Calculated properties

compound  symmetry  method  permittivity at 633 nm (ε1)  permittivity at 633 nm (ε2)
Ta4W3Mo  Pmmm  DFT-r2SCAN  -3.1  15